DFT results

When AlInP2 (P-4m2) is calculated with PBEsol, the cell volume per atom is 23 Å³/atom. We ran r2SCAN on MoVN$_2$ (P$\bar{6}$m2) and found that its cell volume per atom is 9 Å³/atom.